Simulation summary

crystal, system, functional, remark, cobalt 2p3/2 core-electron binding energy shift (ΔCEBE) from the same level in the substrate [eV]
bare Co(0001), "surface Co atom (bonded to 9 Co, and to C of the adsorbate; 0.1 Å above the adsorbate-free surface's top heavy atom; one of 2 alike) beside intact adsorbed aniline, coverage 1.19 per nm²", RPBE ΔSCF on r²SCAN+rVV10 geometries, "its lab check passed, but had no case like this; about the mean of a spin-split line", -0.13